| Formula | Space group | System | Theory | Result |
|---|---|---|---|---|
| MgHfPtZn | F-43m, No. 216 | +1.5% biaxial strain in the (001) plane, other dimensions held | DFT-r2SCAN | average nearest-neighbor distance 2.827 Å; minimum first-shell distance around Hf 2.827 Å; largest Hf–ligand distance in the first coordination shell 2.827 Å |
| SrHfF6 | R-3m, No. 166 | on the lattice of SrTiF6 | DFT-r2SCAN | average nearest-neighbor distance 2.051 Å; average of the 6 shortest interatomic distances from the Hf site 1.976 Å |
| 2H-WS2 | - | +2.25% shear strain between [11-20] and [0001] | HSE06+D3 | average nearest-neighbor distance 2.390 Å; minimum first-shell distance around S 2.390 Å; largest S–ligand distance in the first coordination shell 2.391 Å |
| Ba2SrSeO6 | Fm-3m | on the lattice of Ba2CaSeO6 | DFT-r2SCAN | average nearest-neighbor distance 2.067 Å; average of the 6 shortest interatomic distances from the Sr site 2.317 Å |
| MgNbCuNi | F-43m, No. 216 | on the lattice of MgNbIrNi | DFT-r2SCAN | average nearest-neighbor distance 2.680 Å; average of the 8 shortest interatomic distances from the Cu site 2.680 Å |
| HgMoO4 | C2/c, No. 15 | +2.4% biaxial strain in the (100) plane, other dimensions held | DFT-r2SCAN | average nearest-neighbor distance 1.852 Å; minimum first-shell distance around Mo 1.718 Å; largest Mo–ligand distance in the first coordination shell 1.953 Å |
| MoNbRuCu | P2/m | on the lattice of TaNbRuCu | DFT-r2SCAN | average nearest-neighbor distance 2.748 Å; average of the 12 shortest interatomic distances from the Mo site 2.796 Å |
| palmierite-type Ba3P2O8 | - | +2.25% shear strain between [1-100] and [11-20] | DFT-r2SCAN | average nearest-neighbor distance 1.807 Å; minimum first-shell distance around P 1.537 Å; largest P–ligand distance in the first coordination shell 1.553 Å |